Cl9 Rb3 Sc2 [R-3c, rhombohedral]
functional: r2SCAN and r2SCAN+rVV10
electronic contribution to the dielectric constant: 2.90
lattice contribution to the permittivity ε_latt: 4.31
RI: 1.70
birefringence δ: 0.002
sub-gap reflectivity R: 0.068
electronic polarizability α_e: 35.3 Å³ per formula unit